Simulation summary

Ti3Ru (P4/mmm); r2SCAN meta-GGA; density of states within about 0.2 eV of the Fermi energy: 1.187 states/eV per atom; mean Fermi speed: 2.856 10⁵ m/s
Sn2Cd2MgSe5 (R3m, No. 160); r2SCAN meta-GGA; density of states within about 0.2 eV of the Fermi energy: 0.032 states/eV per atom